{"formula": "ordered Sn0.25Ge0.25Si0.5O2", "sg": "#10", "xc": "PET-OMAD-S+D3(BJ) (machine-learned potential)", "bulk modulus [GPa]": 256}